Simulation summary

A Mn_Co center in TiCoNiZn (space group I4̄m2, No. 119) (1 out of 8) was studied in r²SCAN, where its substitution energy equals 0.96 eV.